DFT results

## AgLa2Si3 in P-6m2, hexagonal
optB88-vdW results
density of states within about 0.2 eV of the Fermi level: 0.625 states/eV per atom